Calculated properties

formula; case; method; remark; ⁷¹Ga quadrupolar coupling constant C_Q [MHz]
amorphous InGaZnO4 of low density (5.24 g/cm³); Ga atom (bonded to 5 O at 1.87 to 2.22 Å), defect-free, quenched sample 6; LAK on r2SCAN geometries; "such values missed their lab check; a learned potential made the glass"; -21.4